Computed values

r2SCAN+rVV10 with HSE06 band edges gives Pnma GeSe(001) on Ia-3 Pr2O3(100) (remark: 4f levels left out) a valence band offset of GeSe with respect to Pr$_2$O$_3$ of 3.38 eV and a conduction band offset of GeSe with respect to Pr$_2$O$_3$ of -0.330 eV.